Calculations on p-type conduction in copper cobalt platinum sulfide (CuCoPtS4) (Imma) with r²SCAN with spin–orbit coupling (remark: The undoped crystal's own electrons and holes change the coefficient by 10 μV/K or more up to 10¹⁹ per cm³ at 600 K and up to 10²⁰ at 900 K, and the second set's often at heavier doping and lower temperature too. Those values, of which some even have their sign reversed, hang on the gap, and on giving electrons and holes the same relaxation time. r2SCAN usually makes a gap too narrow. HSE06 gives these bands a gap of 1.16 eV) yield an absolute Seebeck coefficient S(T = 900 K) at doping level N = 1e+18 cm⁻³ of -284 uV/K, an absolute Seebeck coefficient S(T = 900 K) at doping level N = 1e+19 cm⁻³ of -95 uV/K, an absolute Seebeck coefficient S(T = 900 K) at doping level N = 1e+20 cm⁻³ of 395 uV/K and an absolute Seebeck coefficient S(T = 900 K) at doping level N = 1e+21 cm⁻³ of 239 uV/K.
Calculations on electron transport in CaSnS2F (P4/nmm) with r²SCAN with spin–orbit coupling (remark: The undoped crystal's own electrons and holes change the coefficient by 10 μV/K or more up to 10²¹ per cm³ at 300 K, up to 10²¹ at 600 K and up to 10²¹ at 900 K, and the second set's often at heavier doping and lower temperature too. Those values hang on the overlap, and on giving electrons and holes the same relaxation time. r2SCAN can close a real gap) yield an absolute Seebeck coefficient S(T = 900 K) at doping level N = 1e+18 cm⁻³ of -8 uV/K, an absolute Seebeck coefficient S(T = 900 K) at doping level N = 1e+19 cm⁻³ of -8 uV/K, an absolute Seebeck coefficient S(T = 900 K) at doping level N = 1e+20 cm⁻³ of -8 uV/K and an absolute Seebeck coefficient S(T = 900 K) at doping level N = 1e+21 cm⁻³ of -4 uV/K.